Calculated properties

crystal; case; functional; remark; result
reaction Ru(chd)(CO)3* → Ru(CO)3* + chd* on Ru(0001) precovered with 7.5 NH per nm²; 1.59 nm² cell, chd: 1,3-cyclohexadiene; RPBE//rev-vdW-DF2; only an estimate, as no saddle converged; ETS − E(gas-phase reactant) 1.12 eV
reaction MoCp(CO)2(NO)* → MoCp(CO)(NO)* + CO* on Mo(321) precovered with 1.8 (Cp) per nm²; 1.67 nm² surface supercell; RPBE//rev-vdW-DF2; -; "ETS − E(gas-phase reactant) -1.74 eV; difference in gas-referenced transition-state energy between the covered and clean surfaces (covered − clean) 1.07 eV"